Calculated properties

At the DFT (r2SCAN) level, the barium gallium telluride BaGa2Te4 (space group Cccm, #66) (temperature: 300, grain: 50) shows a four-phonon contribution to the total scattering rate of heat-carrying phonons at room temperature (BTE, r2SCAN) of 8 %, a cutoff MFP giving half of the total lattice thermal conductivity at room temperature by the BTE with the r2SCAN meta-GGA of 24.8 nm and a r2SCAN lattice thermal conductivity for 50 nm grains normalized to the bulk value at room temperature of 62 %.
According to r2SCAN+rVV10, the ytterbium bromide YbBr2 (space group Pbcn, #60) has a four-phonon contribution to the total scattering rate of heat-carrying phonons at room temperature (BTE, r2SCAN) of 17 % and a LTC in the direction of easiest heat flow at room temperature from the phonon Boltzmann equation at the r2SCAN level of 0.89 W m-1 K-1.